{"formula": "Ca₂MnHfO₆(001) surface", "sg": "P2₁/c", "case": "terminated by Ca₂O₂ over 2 O, from the bulk band edges", "xc": "HSE06", "ionization potential [eV]": 5.4}
{"formula": "magnesium hafnate (MgHfO₃)", "sg": "R3̄", "case": "(101̄4) slab, terminated by a half layer of O over 2 O and MgHf, from the bulk band edges", "xc": "r2SCAN", "ionization potential [eV]": 7.6}
{"formula": "MgSeO₃·2H₂O(010) surface", "sg": "P2₁/c", "case": "terminated by H (out of OH) over H, O (out of MgSeOH), O, O, MgSeH (out of MgSeOH), O, O (out of OH) and H, from the bulk band edges", "xc": "r2SCAN", "ionization potential [eV]": 7.3}
{"formula": "kesterite Ag₂ZnGeS₄(110) surface", "sg": "I4̄", "case": "terminated by a half layer of AgZn over S, from the bulk band edges", "xc": "HSE06", "ionization potential [eV]": 6.4}
{"formula": "Bi2Al4O9", "sg": "Pbam", "case": "(010) surface, ending in Bi (out of BiAl) over 2 O, Al (out of BiAl), O, O, Al2O, O, O, BiAl, 2 O, 2 O, BiAl and O, from the bulk band edges", "xc": "HSE06", "ionization potential [eV]": 6.4}
{"formula": "Mg₂Ti₃O₈(311̄) surface", "sg": "C2/m", "case": "terminated by O over O and TiO, from the bulk band edges", "xc": "HSE06", "ionization potential [eV]": 8.0}
{"formula": "Na₃Al(HPO₄)(PO₄)(OH)", "sg": "C2/m", "case": "(100) slab, terminated by a half layer of Na over 2 O, from the bulk band edges", "xc": "r2SCAN", "ionization potential [eV]": 6.3}
{"formula": "bismuth pentafluoride (BiF₅)", "sg": "I4/m", "case": "(110) slab, terminated by F over F and BiF, from the bulk band edges", "xc": "HSE06", "ionization potential [eV]": 12.2}
{"formula": "KSn2Cl5", "sg": "I4/mcm", "case": "(001) surface, ending in half a plane of Sn2Cl over 2 Cl, from the bulk band edges", "xc": "HSE06", "ionization potential [eV]": 6.5}
{"formula": "Na₂H₄Te₂O₇(101) surface", "sg": "P1̄", "case": "terminated by TeO over O, from the bulk band edges", "xc": "HSE06", "ionization potential [eV]": 6.8}
{"formula": "NbMn₂P₁₂(101̄) surface", "sg": "C2/c", "case": "terminated by P over 3 P, from the bulk band edges", "xc": "r2SCAN", "ionization potential [eV]": 5.3}
{"formula": "rock-salt lead telluride(100) surface", "case": "terminated by PbTe over PbTe, from the bulk band edges", "lab value": "PbTe (Fm-3m): ionisation energy 5 eV (sum of gap and electron affinity)", "xc": "r2SCAN+rVV10", "ionization potential [eV]": 4.8}